{"compound": "InBiO₄ (110)", "space_group": "P2/c, no. 13", "system": "terminated by 2 O, with BiIn beneath, from the bulk band edges", "method": "HSE", "ionization energy [eV]": 8.46}
{"compound": "potassium yttrium double tungstate (KYW₂O₈)", "space_group": "C2/c, no. 15", "system": "(001) surface, O-terminated, with O and O beneath, from the bulk band edges", "method": "r²SCAN", "ionization energy [eV]": 7.81}
{"compound": "cinnabar (mercury(II) sulfide)", "system": "(11-20) surface, S-terminated, with 2 Hg beneath, from the bulk band edges", "experiment": "HgS (phase not stated): ionisation energy = 5.9 eV (photoelectric threshold)", "method": "r²SCAN+rVV10", "ionization energy [eV]": 6.28}
{"compound": "CrAlLa₃S₇ (10-1)", "space_group": "P2₁, no. 4", "system": "S-terminated, with S and La beneath, from the bulk band edges", "method": "HSE", "ionization energy [eV]": 5.43}
{"compound": "Mg2SeS", "space_group": "R-3m", "system": "(10-14) surface, ending in Mg2SeS over Mg2SeS, from the bulk band edges", "method": "r²SCAN", "ionization energy [eV]": 5.26}
{"compound": "strontium dihydroxide (Sr(OH)₂)", "space_group": "Pnma, no. 62", "system": "(101) surface, terminated by half a plane of O, with 2 H beneath, from the bulk band edges", "method": "HSE", "ionization energy [eV]": 6.54}
{"compound": "SnZn₂GeP₄ (001)", "space_group": "I-4, no. 82", "system": "terminated by half a plane of ZnSn, with 2 P beneath, from the bulk band edges", "method": "HSE", "ionization energy [eV]": 4.91}
{"compound": "Ag3PdF7", "space_group": "Cm", "system": "(100) surface, ending in 2 F over F, from the bulk band edges", "method": "HSE", "ionization energy [eV]": 7.92}
{"compound": "Cs3MgH5", "space_group": "I4/mcm", "system": "(100) surface, ending in Cs over 2 H, from the bulk band edges", "method": "r²SCAN", "ionization energy [eV]": 3.15}
{"compound": "Cu3V2O8", "space_group": "P21/c", "system": "(111) surface, ending in O (out of 3 O) over Cu, O, 2 O (out of 3 O) and V, from the bulk band edges", "method": "r²SCAN", "ionization energy [eV]": 7.57}
{"compound": "PdAg₂F₆ (110)", "space_group": "P4₂/mnm, no. 136", "system": "F-terminated, with 2 F beneath, from the bulk band edges", "method": "HSE", "ionization energy [eV]": 8.25}
{"compound": "BeCd₂O₃ (310)", "space_group": "Cmc2₁, no. 36", "system": "O-terminated, with Cd beneath, from the bulk band edges", "method": "r²SCAN", "ionization energy [eV]": 5.61}
{"compound": "ScGaO3", "space_group": "P63cm", "system": "(11-20) surface, ending in Ga3O5 over O, from the bulk band edges", "method": "r²SCAN", "ionization energy [eV]": 6.79}
{"compound": "Mg₂BaSi₂O₇ (11-2)", "space_group": "C2/c, no. 15", "system": "Ba-terminated, with BaO and 4 O beneath, from the bulk band edges", "method": "r²SCAN", "ionization energy [eV]": 6.33}
{"compound": "SmSI-type hafnium chloronitride (0001)", "system": "Cl-terminated, with Hf beneath, from the bulk band edges", "method": "r²SCAN+rVV10", "ionization energy [eV]": 6.77}
{"compound": "Nb₄AlTe₄Se₄ (100)", "space_group": "F-43m, no. 216", "system": "Te₂Se₂-terminated, with Nb beneath, from the bulk band edges", "method": "HSE", "ionization energy [eV]": 5.41}
{"compound": "Ag3Rh(PO4)2", "space_group": "C2/m", "system": "(001) surface, ending in half a plane of Ag over O, from the bulk band edges", "method": "r²SCAN", "ionization energy [eV]": 5.21}
{"compound": "barium divanadate (Ba₂V₂O₇)", "space_group": "P-1, no. 2", "system": "(001) surface, O-terminated, with O and BaO₂ beneath, from the bulk band edges", "method": "HSE", "ionization energy [eV]": 6.93}
{"compound": "AlMg₂AgTe₄ (110)", "space_group": "I-42m, no. 121", "system": "Te-terminated, with 2 Mg beneath, from the bulk band edges", "method": "r²SCAN+rVV10", "ionization energy [eV]": 5.77}
{"compound": "ZrBaGeO₅ (130)", "space_group": "C2/c, no. 15", "system": "terminated by 2 O, with O beneath, from the bulk band edges", "method": "r²SCAN", "ionization energy [eV]": 6.70}
{"compound": "Cr₃CoMg₂S₈ (01-12)", "space_group": "R-3m, no. 166", "system": "terminated by half a plane of Cr, with 2 S beneath, from the bulk band edges", "method": "HSE", "ionization energy [eV]": 6.76}
{"compound": "MoV₂HfO₆ (11-20)", "space_group": "R3, no. 146", "system": "O-terminated, with 2 O beneath, from the bulk band edges", "method": "HSE", "ionization energy [eV]": 5.14}
{"compound": "OsNd₂NaO₆ (010)", "space_group": "P2₁/c, no. 14", "system": "O-terminated, with O and Nd beneath, from the bulk band edges", "method": "r²SCAN", "remark": "4f levels left out", "ionization energy [eV]": 4.97}
{"compound": "BaSr3O4", "space_group": "Pm-3m", "system": "(210) surface, ending in SrO (out of BaSrO2) over Sr2O2, from the bulk band edges", "method": "HSE", "ionization energy [eV]": 4.17}
{"compound": "Bi₄SiTe₇ (0001)", "space_group": "P-3m1, no. 164", "system": "Te-terminated, with Bi and Te beneath, from the bulk band edges", "method": "r²SCAN+rVV10", "ionization energy [eV]": 5.02}
{"compound": "chalcopyrite silver aluminum ditelluride (101)", "system": "Te-terminated, with Al beneath, from the bulk band edges", "method": "HSE", "ionization energy [eV]": 5.70}
{"compound": "CoV2Se4", "space_group": "C2/m", "system": "(40-1) surface, ending in Co0.5Se0.5 (out of CoSe2) over half a plane of V, half a plane of Se, half a plane of Se, half a plane of V, Co0.5Se1.5 (out of CoSe2) and V, from the bulk band edges", "method": "r²SCAN", "ionization energy [eV]": 4.65}
{"compound": "TaMg₂N₃ (111)", "space_group": "C2/m, no. 12", "system": "MgTaN₂-terminated, with N beneath, from the bulk band edges", "method": "r²SCAN", "ionization energy [eV]": 4.28}
{"compound": "orthorhombic distrontium germanide (101)", "space_group": "Pnma, no. 62", "system": "SrGe-terminated, with Sr beneath, from the bulk band edges", "method": "HSE", "ionization energy [eV]": 3.01}
{"compound": "Zr₃Lu₄O₁₂ (1-32)", "space_group": "P1, no. 1", "system": "O-terminated, with Lu₄Zr₃O₁₁ beneath, from the bulk band edges", "method": "HSE", "ionization energy [eV]": 6.70}
{"compound": "SrBaSeS (21-34)", "space_group": "R3m, no. 160", "system": "SrBaSeS-terminated, with SrBaSeS beneath, from the bulk band edges", "method": "HSE", "ionization energy [eV]": 4.97}
{"compound": "KNbS2", "space_group": "P63/mmc", "system": "(0001) surface, ending in half a plane of K over S, from the bulk band edges", "method": "r²SCAN", "ionization energy [eV]": 1.95}